DFT results

Formula, Symmetry, Functional, Remark, Magnetic moment [μB/atom]
geikielite (MgTiO3), -, r²SCAN, -, 0.00
orthorhombic ZnZr6N4, "Cmcm, no. 63", r²SCAN, -, 0.00
hexagonal WAl5, "P6_322, no. 182", r²SCAN, -, 0.00
triclinic CsHg4Ga5Se12, "P1, no. 1", r2SCAN+rVV10, -, 0.00
B82-Zr2Al, -, r²SCAN, -, 0.00
orthorhombic ScAlB4, "Cmmm, no. 65", r2SCAN+rVV10, -, 0.00
triclinic Sr8Cr7O28(SO4), "P1, no. 1", r²SCAN, -, 0.00
Y5Mo2O12, C2/m, r²SCAN, the magnetic order is undecided, 0.05
monoclinic Cs8Hg7CrH8F48, "Cm, no. 8", r²SCAN, the magnetic order is undecided, 0.03
rhombohedral Mg8Sc15VO32, "R-3m, no. 166", PBE0, the magnetic order is undecided, 0.04
cubic Mg15MnS16, "Im-3m, no. 229", r2SCANh, the magnetic order is undecided, 0.16
monoclinic ScMgCo4B4, "P2_1/m, no. 11", r²SCAN, -, 0.00
monoclinic Bi2OF4, "C2/c, no. 15", r2SCAN+rVV10, -, 0.00
trigonal Hg3SiO2F6, "P-3m1, no. 164", HSE06+D3, -, 0.00
skippenite (Bi2TeSe2), R-3m, vdW-DF-cx, -, 0.00
PtBe8Sn3Si4As16, I-4, r²SCAN, -, 0.00
orthorhombic Pd7Se4, "P2_12_12, no. 18", r2SCAN+rVV10, -, 0.00
orthorhombic Nb9Mn2Ge8, "Pnma, no. 62", r²SCAN, -, 0.00
orthorhombic SrPtSi2, "Cmcm, no. 63", r2SCAN+rVV10, -, 0.00
triclinic RuIrSb4C6O6F26, "P1, no. 1", r2SCAN+rVV10, the magnetic order is undecided, 0.02
orthorhombic Cu2CdGeTe2S2, "Pmn2_1, no. 31", r²SCAN, -, 0.00
hexagonal TiOsCu, "P6_3/mmc, no. 194", r²SCAN, -, 0.00
orthorhombic Ti2VO4, "Fdd2, no. 43", HSE, -, 0.14
tetragonal Nd4AsS3, "I4/mmm, no. 139", r2SCAN+rVV10, 4f moments left out, 0.00